## Cs₃Y₂Br₉ in R3̄c
r2SCAN+rVV10 results
mean Bader basin volume (Cs): 39.1 Å³
mean Bader basin volume (Y): 14.7 Å³
mean Bader basin volume (Br): 39.8 Å³

## CaHf₄Pd₅ in P4/mmm
r²SCAN results
mean Bader basin volume (Ca): 14.5 Å³
mean Bader basin volume (Hf): 14.1 Å³
mean Bader basin volume (Pd): 23.9 Å³

## Rb₃U₂PuS₆ in C2/m
r2SCAN+rVV10 results
mean Bader basin volume (Rb): 27.6 Å³
mean Bader basin volume (U): 21.5 Å³
mean Bader basin volume (Pu): 21.4 Å³
mean Bader basin volume (S): 32.2 Å³

## LiFeSiO₄ in Pc
r2SCAN+U results
mean Bader basin volume (Li): 3.1 Å³
mean Bader basin volume (Fe): 9.7 Å³
mean Bader basin volume (Si): 2.8 Å³
mean Bader basin volume (O): 16.9 Å³

## Ba3Sr2Pt in Immm
r²SCAN results
mean Bader basin volume (Ba): 43.7 Å³
mean Bader basin volume (Sr): 72.1 Å³
mean Bader basin volume (Pt): 44.4 Å³

## cerium sulfide iodide in Pbca
r2SCAN+rVV10 results
mean Bader basin volume (Ce): 21.1 Å³
mean Bader basin volume (S): 28.6 Å³
mean Bader basin volume (I): 43.1 Å³

## La₃Ni₂Pd₂Ge₄ in Immm
r²SCAN results
mean Bader basin volume (La): 21.7 Å³
mean Bader basin volume (Ni): 14.5 Å³
mean Bader basin volume (Pd): 23.4 Å³
mean Bader basin volume (Ge): 20.6 Å³

## Sr2V3O9 in P21/c
r2SCAN+U results
mean Bader basin volume (Sr): 16.8 Å³
mean Bader basin volume (V): 7.2 Å³
mean Bader basin volume (O): 14.4 Å³

## SnGeTe₂ in Pnma
r2SCAN+rVV10 results
mean Bader basin volume (Sn): 26.3 Å³
mean Bader basin volume (Ge): 27.6 Å³
mean Bader basin volume (Te): 39.5 Å³

## GdCoGa₅ in P4/mmm
r²SCAN results
mean Bader basin volume (Gd): 16.6 Å³
mean Bader basin volume (Co): 14.0 Å³
mean Bader basin volume (Ga): 17.8 Å³

## Ta₄MoFe in P4/mmm
r²SCAN results
mean Bader basin volume (Ta): 16.5 Å³
mean Bader basin volume (Mo): 17.4 Å³
mean Bader basin volume (Fe): 14.8 Å³

## KCdB₃O₆ in C2/c
r²SCAN results
mean Bader basin volume (K): 19.7 Å³
mean Bader basin volume (Cd): 16.4 Å³
mean Bader basin volume (B): 1.6 Å³
mean Bader basin volume (O): 16.9 Å³

## LaTiVO₆ in P3
r²SCAN results
mean Bader basin volume (La): 19.0 Å³
mean Bader basin volume (Ti): 6.9 Å³
mean Bader basin volume (V): 6.3 Å³
mean Bader basin volume (O): 13.9 Å³

## LaMgPdSn2 in I-4m2
r²SCAN results
mean Bader basin volume (La): 24.8 Å³
mean Bader basin volume (Mg): 6.6 Å³
mean Bader basin volume (Pd): 25.9 Å³
mean Bader basin volume (Sn): 31.7 Å³

## SrCo₂Ga₉ in P6/mmm
r²SCAN results
mean Bader basin volume (Sr): 20.2 Å³
mean Bader basin volume (Co): 13.4 Å³
mean Bader basin volume (Ga): 17.6 Å³

## C12H12Fe2O8S2 in P-1
r2SCAN+rVV10 results
mean Bader basin volume (Fe): 9.6 Å³
mean Bader basin volume (H): 6.7 Å³
mean Bader basin volume (C): 9.0 Å³
mean Bader basin volume (O): 18.0 Å³
mean Bader basin volume (S): 22.1 Å³

## Ho₄Ni₁₀Ga₂₁ in C2/m
r²SCAN results
mean Bader basin volume (Ho): 15.3 Å³
mean Bader basin volume (Ni): 14.2 Å³
mean Bader basin volume (Ga): 15.3 Å³

## BaTlBi in P3m1
r2SCAN+rVV10 results
mean Bader basin volume (Ba): 30.1 Å³
mean Bader basin volume (Tl): 35.4 Å³
mean Bader basin volume (Bi): 46.7 Å³

## niobium triselenide in P2₁/m
r2SCAN+rVV10 results
mean Bader basin volume (Nb): 12.9 Å³
mean Bader basin volume (Se): 24.7 Å³

## Pd₇GeAs₂ in I4/mmm
r²SCAN results
mean Bader basin volume (Pd): 16.5 Å³
mean Bader basin volume (Ge): 14.1 Å³
mean Bader basin volume (As): 15.1 Å³

## SrPd₆Ag₆ in Immm
r²SCAN results
mean Bader basin volume (Sr): 18.1 Å³
mean Bader basin volume (Pd): 17.7 Å³
mean Bader basin volume (Ag): 17.9 Å³

## Sc₆IrAg₅ in Immm
r²SCAN results
mean Bader basin volume (Sc): 11.6 Å³
mean Bader basin volume (Ir): 30.7 Å³
mean Bader basin volume (Ag): 26.3 Å³

## AcCuSeS in P2₁/c
r²SCAN results
mean Bader basin volume (Cu): 14.5 Å³
mean Bader basin volume (Ac): 23.8 Å³
mean Bader basin volume (Se): 28.9 Å³
mean Bader basin volume (S): 26.4 Å³

## Rb₂TiPoSe₂ in C2/m
r2SCAN+rVV10 results
mean Bader basin volume (Rb): 30.6 Å³
mean Bader basin volume (Ti): 11.9 Å³
mean Bader basin volume (Po): 59.5 Å³
mean Bader basin volume (Se): 45.2 Å³